crystal  space group  case  functional  calculated bandgap [eV]  experimental value
TiGeO$_4$  Cmmm  -  HSE06 hybrid DFT  2.95  -
MnFe2Ge  F-43m  (110) surface, 4.0 Å film  HSE06 hybrid DFT  0.00  -
ordered CdS$_{0.5}$Te$_{0.5}$  Pmc2$_1$  -  HSE06 hybrid DFT  1.49  -
ordered Ba$_{0.5}$Sr$_{0.5}$Au$_3$Ga$_2$  P6/mmm  -  PBEsol+D3(BJ)  0.00  -
Ta$_4$CoSi(100) surface  I422  6.1 Å film  HISS+SOC  0.00  -
Al$_2$AsBi(110) surface  I$\bar{4}$2d  6.4 Å film  HSE12+SOC  0.46  -
NiAs-type CoSb  P63/mmc  (11-20) surface, 7.6 Å film  HSE06 hybrid DFT  0.00  -
NiPtBi$_3$  P2$_1$/m  -  DFT (PBEsol)  0.00  -
Pd$_3$Se(110) surface  Cmcm  13.6 Å film  HSE06 hybrid DFT  0.00  -
YInGaN$_3$(001) surface  P2$_1$  10.6 Å film  SCAN+rVV10  1.54  -
YScPt$_2$(110) surface  Fm$\bar{3}$m  7.1 Å film  HSEsol  0.00  -
MgZr$_2$Rh  P4mm  -  r2SCAN meta-GGA  0.00  -
Ti5Nb  Amm2  (010) surface, 6.5 Å film  r2SCAN+D3(BJ)-ATM  0.00  -
Ti2W2CN  I-4m2  (100) surface, 6.3 Å film  HSE06 hybrid DFT  0.00  -
Na$_2$ZnTiSSe$_3$  Cm  -  HSE06 hybrid DFT  1.61  -
Zn₃SSeTe  #44  -  r2SCAN+D3(BJ)  1.67  -
Ni$_2$Si (dinickel silicide)  I4/mmm  -  PBEsol+DMFT  0.00  Ni2Si (Pnma): band gap 0 eV (metallic, no gap)
fluorite protactinium dioxide(110) surface  -  3.8 Å film  DFT (PBEsol)  0.00  -
ordered Sn$_{0.5}$Ge$_{0.5}$S$_{0.5}$Se$_{0.5}$(100) surface  Pmmn  4.0 Å film  HISS  1.86  -
Zr$_2$N$_2$O(100) surface  I4/mmm  10.0 Å film  HLE16  1.89  -
TiNb$_2$Ru$_6$Al$_3$(001) surface  Immm  19.4 Å film  HSE12s  0.00  -
Nb$_2$Rh(101) surface  I4/mcm  8.0 Å film  HSE06 hybrid DFT  0.00  -
TiTa$_2$Nb$_2$  C2/m  -  HISS  0.00  -
MgYAu$_2$(110) surface  P4/mmm  7.2 Å film  HSE12s  0.00  -
Sr$_2$AgBi(110) surface  Fm$\bar{3}$m  14.0 Å film  HSE06 hybrid DFT  0.00  -
AgCu4Al3  P3m1  -  HISS  0.00  -
Ti$_4$AgZn  -  thin (110)-oriented layer, about 8 Å thick, with Au for the outermost Ag  DFT (PBEsol)  0.00  -
CoRu$_3$Ag$_6$Cu$_6$  Pm  -  HSE06 hybrid DFT  0.00  -
Sr$_2$AgPdAu$_8$  P$\bar{6}$m2  -  rSCAN  0.00  -
Ti$_6$CuGa$_2$(10$\bar{1}$0) surface  P$\bar{6}$2m  6.3 Å film  DFT (PBEsol)  0.00  -
ordered Ta$_{0.5}$Nb$_{0.5}$W$_3$(010) surface  Imm2  9.0 Å film  HSE06 hybrid DFT  0.00  -
AsSeCl  P3m1  2D sheet, 2 layers  rev-vdW-DF2  0.55  -